{"compound": "aqueous cleavage of the Ti-N bond of Ti(OOH)(OH)2-NHTi(OH)3 (a cluster model of titanium nitride in peroxide) by F⁻", "system": "with 3 extra explicit water molecules and 1 M etchant, route where the new group first attaches to the metal", "method": "ωB97M-V/SMD//B3LYP-D4", "remark": "this method missed its lab check; includes the metal's uptake of water; the metal may hold too few waters; forms with a further bridge, which can be much lower, were left out", "G(reactant complex) − G(separated reactants) at 25 °C [kJ mol⁻¹]": 11.6, "Gibbs energy of activation Δ‡G for TS1 measured from the isolated reactants (formation of the Ti-F bond, 25 °C) [kJ mol⁻¹]": 33.1, "relative free energy of the pre-cleavage intermediate carrying a new non-aqua ligand on the metal (25 °C, sum of isolated reactants set to zero) [kJ mol⁻¹]": -24.1, "free energy of the second transition state (Ti–N bond breaking) relative to the isolated reactants at 25 °C [kJ mol⁻¹]": 2.8, "Gibbs free energy of the product complex relative to the separated reactants at 25 °C [kJ mol⁻¹]": -52.8}